calcium copper chromium oxide Ca15Cu16CrO32 (C2/m, #12) by r²SCAN+U -> formation energy -2.00 eV/atom